DFT results

## CoFe2Rh (P4/mmm, tetragonal)
G0W0 from PBEsol results
lifetime of electrons at 2 eV by G0W0 from PBEsol: 2.2 fs
inelastic mean free path of electrons at 2 eV by G0W0 from PBEsol: 1.5 nm
inelastic mean free path of electrons at 5 eV by G0W0 from PBEsol: 1.2 nm
lifetime of holes at 2 eV by G0W0 from PBEsol: 5.0 fs
inelastic mean free path of holes at 2 eV by G0W0 from PBEsol: 0.8 nm
ratio of majority to minority electrons' paths at 2 eV by G0W0 from PBEsol: 18.4

## Fe3Ni (R-3m)
G0W0 from PBEsol results
lifetime of electrons at 2 eV by G0W0 from PBEsol: 3.2 fs
inelastic mean free path of electrons at 2 eV by G0W0 from PBEsol: 1.1 nm
inelastic mean free path of electrons at 5 eV by G0W0 from PBEsol: 1.1 nm
lifetime of holes at 2 eV by G0W0 from PBEsol: 2.9 fs
inelastic mean free path of holes at 2 eV by G0W0 from PBEsol: 0.6 nm
ratio of majority to minority electrons' paths at 2 eV by G0W0 from PBEsol: 23.0

## CoFe2Ni (Fm-3m, cubic)
G0W0 from PBEsol results
lifetime of electrons at 2 eV by G0W0 from PBEsol: 2.0 fs
inelastic mean free path of electrons at 2 eV by G0W0 from PBEsol: 1.5 nm
inelastic mean free path of electrons at 5 eV by G0W0 from PBEsol: 1.1 nm
lifetime of holes at 2 eV by G0W0 from PBEsol: 3.1 fs
inelastic mean free path of holes at 2 eV by G0W0 from PBEsol: 0.5 nm
ratio of majority to minority electrons' paths at 2 eV by G0W0 from PBEsol: 21.2

## CoFe2 (Cmcm, orthorhombic), start: PBEsol
G0W0 from PBEsol results
lifetime of electrons at 2 eV by G0W0 from PBEsol: 3.5 fs
inelastic mean free path of electrons at 2 eV by G0W0 from PBEsol: 1.2 nm
lifetime of holes at 2 eV by G0W0 from PBEsol: 5.3 fs
inelastic mean free path of holes at 2 eV by G0W0 from PBEsol: 0.9 nm
inelastic mean free path of electrons at 5 eV by G0W0 from PBEsol: 1.1 nm
ratio of majority to minority electrons' paths at 2 eV by G0W0 from PBEsol: 23.7